First-principles data

Heusler FeCo2Ge | DFT-PBE | mean Fermi velocity: 2.881 10⁵ m/s | largest spin moment on one atom: 2.859 μB | Drude plasma energy (mean over directions): 5.741 eV | resistivity times mean free path, ρλ (mean over directions): 9.916 10⁻¹⁶ Ω m²
Hf1 N2 Zr1 (#187) | LAK (remark: doubtful) | mean Fermi velocity: 4.609 10⁵ m/s